DFT results

Crystal	Space group	Case	Method	Remark	Density of states within about 0.2 eV of the Fermi level [states/eV per atom]
TiNbRu2	P4/mmm	(110) slab, 6.5 Å film	GGA-PBEsol	doubtful	0.833
Pd4AuCu	-	slab cut parallel to the (110) plane, about 12 Å thick, with Li for the outermost Au	r²SCAN	-	1.153